Simulation summary

## gaseous OCH2CF3, name: 2,2,2-trifluoroethoxyl radical
ωB97X-D3(BJ) results
C–O bond length: 1.358 angstrom
C–H bond length: 1.102 angstrom
separation between the carbon atoms: 1.527 angstrom
C–F bond length: 1.347 angstrom

## gaseous acnac⁻, singlet, anion of: the neutral radical of the 4-methylamino-3-penten-2-onato ligand
ωB97X-D3(BJ) results
C–O bond length: 1.255 angstrom

## gaseous acnac, name: the neutral radical of the 4-methylamino-3-penten-2-onato ligand
ωB97X-D3(BJ) results
C–O bond length: 1.226 angstrom